Simulation summary

| formula | symmetry | case | method | remark | result |
|---|---|---|---|---|---|
| Nb5Si3 (niobium silicide) | #193 | As incorporated on the Si sublattice, 1/12 substitution | DFT-r2SCAN | - | density of states within about 0.4 eV of the Fermi energy 0.579 states/eV per atom |
| Zr-Ti-Al compound ZrTi2Al5 | #139 | - | vdW-DF-C09 | - | density of states within about 0.4 eV of the Fermi energy 0.523 states/eV per atom |
| Cu3WMo3YO12 | #148 | - | DFT-PBEsol | - | density of states within about 0.4 eV of the Fermi energy 0.510 states/eV per atom; excess enthalpy over a mechanical mixture of Im-3 YW4Cu3O12 and Im-3 YMo4Cu3O12 -7.575 meV atom⁻¹ |
| LaZnSi (lanthanum zinc silicide) | #194 | neutral vacant Zn site, 24 atoms per supercell | DFT-PBEsol | - | density of states within about 0.4 eV of the Fermi energy 0.658 states/eV per atom |
| Mg-In compound Mg3In | #194 | - | SCAN+rVV10 | - | density of states within about 0.4 eV of the Fermi energy 0.399 states/eV per atom |
| ScZrSnC (scandium zirconium tin carbide) | #187 | P incorporated on the C sublattice, 1/8 substitution | r2SCAN+D3(BJ) | - | density of states within about 0.4 eV of the Fermi energy 0.333 states/eV per atom |
| Nb6SnS8 (niobium tin sulfide) | #147 | I incorporated on the S sublattice (6-fold site), 1/16 substitution | vdW-DF3-opt2 | - | density of states within about 0.4 eV of the Fermi energy 0.346 states/eV per atom |
| NbCs2Cl4I2 | #139 | - | r2SCAN-L | - | density of states within about 0.4 eV of the Fermi energy 0.812 states/eV per atom |
| YCo2AlC (yttrium cobalt aluminum carbide) | #63 | - | optB88-vdW | - | density of states within about 0.4 eV of the Fermi energy 0.626 states/eV per atom |
| Ta-Nb-V compound Ta3NbV | #12 | W incorporated on the Ta sublattice (next to 2 Nb, 8 Ta and 4 V), 16.7% W substitution | AM05 | - | density of states within about 0.4 eV of the Fermi energy 1.309 states/eV per atom |
| Rh-Pd-Ag compound RhPd12Ag3 | #123 | - | DFT-r2SCAN | doubtful | density of states within about 0.4 eV of the Fermi energy 0.970 states/eV per atom; near-EF spin polarization -27.46 % |
| LaYRh4Si4 (lanthanum yttrium rhodium silicide) | #123 | neutral antisite Rh on the La sublattice, 40 atoms per supercell | r2SCAN-L | - | density of states within about 0.4 eV of the Fermi energy 0.447 states/eV per atom |
| Ba2PdCuAl6 | R-3m | - | r2SCAN+D3(BJ)-ATM | - | density of states within about 0.4 eV of the Fermi energy 0.271 states/eV per atom |
| CoFe4B2Si | #69 | - | DFT-PBEsol | doubtful: it relaxed to a cell whose proportions differ from the given one's by over 8% | density of states within about 0.4 eV of the Fermi energy 0.982 states/eV per atom; near-EF spin polarization -41.48 %; maximum local spin moment 1.460 μ_B |
| ZrNi2Si2 (zirconium nickel silicide) | #139 | - | HSE12s | - | density of states within about 0.4 eV of the Fermi energy 0.375 states/eV per atom |
| Nb-Pd compound NbPd4 | #87 | neutral vacant Nb site, 40 atoms per supercell | DFT-HSE06 | - | density of states within about 0.4 eV of the Fermi energy 0.528 states/eV per atom |